First-principles data

| Compound | System | Method | Remark | Ga 2p3/2 BE (vs. E_vac of the adsorbate-free surface, one-point calibration to experiment) [eV] |
|---|---|---|---|---|
| OH-terminated amorphous InGaZnO4 (6.9 OH nm⁻²) | surface Ga atom (bonded to 5 O; 4.4 Å below the adsorbate-free surface's top heavy atom) beside reacted SiH2I2 (split into SiH2 (on O), I (on Zn) and I (on In)), areal coverage of 0.86 per square nanometer | HSE06 ΔSCF on r2SCAN+rVV10 geometries | its lab check passed, but had no case like this; one small patch, and a learned potential made the glass; the surface is metastable, as it has a lower form; its calibration, in a metal, may not carry over; other products may be lower | 1122.11 |